{"formula": "clean Cu(111) surface versus an a-SiO2 surface with 4.1 OH groups per nm²", "case": "initial uptake of (cyclopentadienyl)tris(dimethylamido)hafnium after the inhibitor 1,3-dimethylimidazol-2-ylidene (100 Pa; a layer with a one-molecule gap in each cell wherever it stays, which leaves SiO2 with none), partial pressure of the precursor: 10 Pa", "xc": "transition-state theory on optB88-vdW//r2SCAN+rVV10 (no better than guessing on published processes)", "remark": "r2SCAN+rVV10 missed its lab check on sticking probabilities; first steps on ideal surfaces, not a film's selectivity; one patch of a glass that a learned potential made; the slab has a lower form; this approach missed its lab check on selectivity; uptake on Cu(111) is rough; uptake on SiO2 may be too high", "log10 of the uptake rate ratio of Cu(111) to SiO2 at 250 °C": -13.0, "log10 of the uptake rate ratio of Cu(111) to SiO2 at 350 °C": -11.9}